* a 3-atom Ta cluster on bare β-Mo2N(001), lowest form found, unreacted with the surface: RPBE (remark: the same calculation in r2SCAN+rVV10 missed its lab check; rests on an intact structure that is metastable against reacting with the surface) E_b/n relative to isolated adatoms (positive = attractive) 0.52 eV, detachment energy of one atom to an isolated adatom 1.01 eV, E/atom above the bulk metal 1.55 eV, binding energy per atom relative to free atoms (positive = bound) 5.92 eV
* cubic titanium monocarbide, gallium-on-titanium substitution (GaTi): GGA-PBEsol (remark: not checked against measurements) formation energy relative to the unstrained crystal at -1.5% hydrostatic volume strain 37 meV, formation energy relative to the unstrained crystal at +1.5% hydrostatic volume strain -38 meV, formation energy shift under -2% in-plane biaxial strain on (001) 48 meV, formation energy shift under +2% in-plane biaxial strain on (001) -109 meV, strain-induced shift in formation energy, uniaxial stress along [100], ε = -1% 11 meV, strain-induced shift in formation energy, uniaxial stress along [100], ε = +1% -20 meV
* gas-phase ion-pair dissociation e⁻ + CuF₂ → CuF⁺ + F⁻ + e⁻: PBE0-D3(BJ)//ωB97X-D3(BJ) (remark: not checked against measurements) thermochemical onset at 0 K 10.86 eV
* gaseous FeOCl2, name: dichlorooxoiron: PBE0-D3(BJ)//ωB97X-D3(BJ) (remark: not checked against measurements) IE_v 10.77 eV, AIE (cation rearranges) 10.00 eV, EA_v 3.43 eV, adiabatic electron affinity 4.01 eV, vertical detachment energy of the anion 4.36 eV
* gaseous MoCp2Cl, name: chlorobis(cyclopentadienyl)molybdenum: B2GP-PLYP-D3(BJ)//ωB97X-D3(BJ) (remark: not checked against measurements; a ground state's spin is unsure) adiabatic ionisation potential (AIP) 6.07 eV
* low-density a-InGaZnO₄ (ρ = 5.53 g/cm³), Zn atom (bonded to 4 O at 1.84 to 2.03 Å), defect-free, quenched sample 7: LAK on r2SCAN geometries (remark: such values missed their lab check; a learned potential made the glass) ⁶⁷Zn quadrupole coupling C_Q (eQV_zz/h) -30.4 MHz
* amorphous In-Ga-Zn oxide (In:Ga:Zn = 10:1:1), In atom (bonded to 5 O at 2.07 to 2.20 Å), defect-free, quenched sample 2: LAK on r2SCAN geometries (remark: such values missed their lab check, which had only other elements; a learned potential made the glass) ¹¹⁵In NMR quadrupolar coupling parameter C_Q -159 MHz
* clean W(110), reaction C2H3O2* → C2H3O* + O* at a full inhibitor layer of acetic acid (bound by AcOH → C2H3O2* + ½ H2; 7.4 per nm²), 1.48 nm² cell: transition-state theory on r2SCAN+rVV10 (remark: this method missed its lab check on layers' densities and losses) activation energy of the forward reaction from the local Arrhenius slope at 250 °C 2.15 eV, log10 of the forward pre-exponential factor (in s⁻¹) at 250 °C 13.3, log10(k_f/s⁻¹) at 250 °C -7.5, log10 of the forward rate per site in s⁻¹ at 250 °C, ignoring the reverse reaction -7.5
* alpha-aluminum oxide, defect pair of a chlorine-on-oxygen substitution and a carbon-on-aluminum substitution (ClO–CAl), charge +2, atom: C with 3 O at 1.29 to 1.30 Å, part of the defect: HSE06 ΔSCF on r2SCAN geometries (remark: such values missed their lab check) C 1s core-level binding energy shift relative to substitutional C on the Al site in charge state +1 0.20 eV
* HCOOH(ads) → COOH(ads) + H(ads) on the Mo(111) surface: r2SCAN+rVV10//rev-vdW-DF2 (remark: not checked against measurements) reaction energy with each species adsorbed separately -0.42 eV
* nitrogen incorporated in place of oxygen in an amorphous In-Ga-O network (In-to-Ga ratio of 3 to 1), mean over sites: DD-PBE0 (remark: a learned potential made the glass; not checked against measurements, and a related check on crystals missed; a single hole may be bound too weakly) (+1/0) charge transition level below the CBM 0.60 eV, (0/-1) charge transition level below the CBM 0.96 eV, (+1/0) charge transition level above the VBM 2.41 eV, (0/-1) charge transition level above the VBM 2.05 eV
* B(OH)₂-OSi(OH)₃ (solvent: water), before any attack on the bond shown by the dash: ωB97M-V/SMD//B3LYP-D4 Wiberg bond index (WBI) for the B-O bond to the departing group 0.94, q_IAO(central B) 0.99 e, IAO charge q(O) of the leaving atom -0.89 e, HOMO energy level (E_HOMO) -11.565 eV, LUMO energy (may be a diffuse state) 0.490 eV
* InAg₂Y [Fm3̄m], r2SCAN structure: r2SCAN + SOC Sharvin conductance per unit area through the (001) plane 0.438 ×10¹⁵ S/m², Sharvin conductance per unit area through the (110) plane 0.438 ×10¹⁵ S/m², Sharvin conductance per unit area through the (111) plane 0.468 ×10¹⁵ S/m²
* La-substituted, oxygen-deficient TiO₂ (α-PbO₂ type, 2 Ti replaced and 1 O removed per 16 f.u.), lowest arrangement found, stress-free: LDA (remark: the same calculation in r2SCAN+rVV10 missed its lab check; the rutile cell is partly reconstructed; the rutile cell can't hold a distortion that may lower it; the α-PbO2-type cell is partly reconstructed; these methods wrongly put other TiO2 phases below rutile; the α-PbO2-type cell's phonons weren't tested) energy difference ΔE relative to the rutile structure -140.1 meV per formula unit
* OH on P's site in free-standing monolayer phosphorene: HSE06 (remark: not checked against measurements) formation energy when neutral (from O2 gas, H2 gas and black P) -1.41 eV, formation energy when neutral (with P from the monolayer itself and the rest from the elements) -1.40 eV
* amorphous In-Ga-Zn-O (In:Ga:Zn = 1:1:2), O atom (neighbours Ga at 1.85 Å (which has 4 O), In at 2.08 Å (5 O), In at 2.19 Å (4 O); 3.57 Å from the defect) at an O vacancy (charge 0; the missing O was bonded to 1 In, 1 Ga and 2 Zn; nearest metals Zn at 1.6 Å, In at 1.9 Å, Zn at 2.3 Å, Ga at 2.5 Å and Zn at 3.2 Å), 1 eV broadening, energy scale calibrated to ZnO's measured peak: r2SCAN with a full core hole (remark: such values missed their lab check; a learned potential made the glass; it may ionize in a larger cell; includes a lasting rearrangement of the glass) oxygen K-edge XAS onset (0.25 Mb cross-section threshold) 531.68 eV, intensity-weighted mean energy of the O K-edge absorption (528–548 eV) 538.21 eV, X-ray absorption peak energy E_p (O K edge, 1st of 3 peaks) 533.9 eV, O K-edge NEXAFS peak energy (2nd peak out of 3) 537.2 eV, E_peak (O K-edge absorption, peak 3 of 3) 543.5 eV
* N–Sr pair (neutral atoms, isolated), lowest electronic state found, positive if the Sr end is positive: scalar-relativistic r2SCAN μ at 0.15 Å separation 0.41 D, μ at 0.2 Å separation 0.30 D, μ at 0.25 Å separation -1.21 D, μ at 0.3 Å separation 0.02 D, μ at 0.35 Å separation 0.14 D, μ at 0.4 Å separation -0.28 D
* Ta substituting for Si at the (011) twin boundary in C54 TiSi₂, 0.88 solute atoms per nm², with a the shortest axis and c the longest: GGA-PBEsol (remark: not checked against measurements) energy of segregation from the same kind of site in bulk TiSi₂ to the most stable site (negative if bound) -0.12 eV
* clean Ru(0001), reaction Ru(EtCp)2 → C14H17Ru* + H* (by C-H scission; Ru(EtCp)2 = bis(ethylcyclopentadienyl)ruthenium) at a full inhibitor layer of trichloro(propyl)silane (bound by Si(nPr)Cl3 → SiC3H7Cl* + 2 Cl*; 1.3 per nm²), less one molecule per cell,, 1.57 nm² cell: r2SCAN+rVV10 Bader atomic charge of the Ru atom taking part in the reaction, at the transition state 0.13 e, Bader atomic charge of the C atom taking part in the reaction, at the transition state -0.29 e, Bader atomic charge of the H atom taking part in the reaction, at the transition state -0.04 e
* amorphous InZnO_x (In/Zn = 1/2), Zn atom (neighbours O at 1.92, 1.98 and 2.02 Å; H at 1.60 Å; nearest metal In at 2.85 Å; 1.6 Å from the defect) at interstitial H (charge -1; as H on metal; nearest metals Zn at 1.6 Å, In at 2.3 Å, In at 2.5 Å, Zn at 2.8 Å and In at 3.1 Å): r²SCAN (remark: such values missed their lab check; a learned potential made the glass; the structure isn't a minimum in HSE06; usually not the lowest form at this charge; includes a lasting rearrangement of the glass) ⁶⁷Zn quadrupole coupling C_Q (eQV_zz/h) -17.7 MHz, EFG asymmetry parameter η 0.47
* a 5-atom Ru cluster on α-cristobalite SiO2(101) with 4.9 single silanols per nm², lowest form found, unreacted with the surface: GGA-PBEsol (remark: the same calculation in r2SCAN+rVV10 missed its lab check; may include a change of the surface itself; rests on an intact structure that is metastable against reacting with the surface) E_b/n relative to isolated adatoms (positive = attractive) 3.11 eV, detachment energy of one atom to an isolated adatom 4.40 eV, E/atom above the bulk metal 3.41 eV, binding energy per atom relative to free atoms (positive = bound) 4.35 eV, fragmentation energy, N → 3 + 2 atoms, both fragments adsorbed 5.89 eV
* self-trapped holes (a peroxide at charge +2) in amorphous In-Ga-Zn oxide (In:Ga:Zn = 4:1:1), on atoms within a few Å of an O site at the top of the valence band, originally bonded to Zn at 2.01 Å, Zn at 2.02 Å, In at 2.13 Å, In at 2.27 Å: HSE06 (relaxed in HSE06) (remark: a learned potential made the glass; not checked against measurements, and a related check on crystals missed; one site in one model) effective U of the defect -1.02 eV
* isolated TiO₂(110) slab of 4 cation planes built from the α-PbO₂-like Pbcn phase, indexed on a 4.5 × 5.5 × 4.9 Å cell, bare: PBEsol on r2SCAN+rVV10 geometries (remark: not checked against measurements; these methods wrongly put other TiO2 phases below rutile) relative energy with respect to the bulk rutile phase (P42/mnm) 255.5 meV per cation, ΔE_bulk of the parent crystal vs. rutile (P42/mnm) -23.0 meV per cation
* gas-phase reaction Al(iPr-amd)I2 → AlI2 + iPr-amd, iPr-amd: N,N'-diisopropylacetamidinate: a collision-limit estimate on CCSD(T)//PBE0-D3(BJ) with Lindemann falloff (remark: not checked against measurements) log10 of an upper bound on the rate constant in s⁻¹ at 300 °C, in 100 Pa of N₂ -26.3